First-principles data

N on O's site with added H near the interface of amorphous Al2O3 on amorphous InGaZn4O7, 6.4 Å into the amorphous InGaZn4O7 from interface 1 / HSE (remark: one site in one model; includes a wider rearrangement of the stack; an unsure charge correction; this method missed its lab check) / (+6/+5) charge transition level above the a-InGaZn₄O₇ VBM 1.23 eV / (+6/+3) charge transition level above the a-InGaZn₄O₇ VBM 1.23 eV